Task: estimate the r2SCAN+rVV10 result for In4As3S (I-42m).
Answer: lowest energy change on exchanging the positions of two dissimilar atoms 0.66 eV

Task: estimate the r2SCAN meta-GGA result for TiW2C2 (R-3m).
Answer: cell volume per atom 11.4 Å³ per atom